Computed values

Formula	System	Functional	Remark	Transition-state energy (relative to the separated reactants) [eV]	Activation barrier (from the adsorbed state) [eV]
a-HfO2 slab with 6.7 surface OH per nm²	reaction [C6H6N]* + HfCp2Cl2 → Cl* + [C6H6N]Hf(C5H5)2Cl (HfCp2Cl2 = dichlorobis(cyclopentadienyl)hafnium) at a full inhibitor layer of aniline (bound by aniline + OH* → C6H6N* + H2O; 4.2 per nm²), less one molecule per cell,, 1.19 nm² supercell	r2SCAN+rVV10	not checked against measurements; from a constrained structure, not a true saddle; one patch of a glass that a learned potential made	1.28	2.18